According to vdW-DF-C09, As9Se4S2 (space group P-1, #2) (remark: doubtful: it includes the strain energy of another functional's geometry) has an energy of mixing from As3Se2 and As3S2 in the R-3m structure of 4.374 meV/atom.
According to GGA-PBEsol, the (010) face of Fe2C (space group Pbcm, #57) (7.3 Å slab) has a work function of 4.99 eV.
According to r2SCAN meta-GGA, the (100) face of Ge4Si (space group C2/m, #12) (17.2 Å thick hydrogen-passivated film) has an electron affinity of 3.56 eV.
At the PBEsol+U level, the (010) face of TiZnO3 (space group Cmc21, #36) (20.5 Å slab) shows an electron affinity of 3.28 eV.